DFT results

NbTaGe (P4/nmm) / DFT-r2SCAN / density of states within about 0.2 eV of the Fermi level: 0.485 states/eV per atom
Sr4Cd3Ga (Pmm2) / HISS / density of states within about 0.2 eV of the Fermi level: 0.630 states/eV per atom
B27-titanium monoboride, ε_[100] = +3%, uniaxial / DFT-PBEsol / density of states within about 0.2 eV of the Fermi level: 0.499 states/eV per atom / energy relative to the unstrained cell: 11.03 meV/atom / uniaxial stress, positive in tension: 11.28 GPa
MgTi2N (No. 12) / WC / density of states within about 0.2 eV of the Fermi level: 0.770 states/eV per atom / mean Fermi velocity: 2.337 10⁵ m/s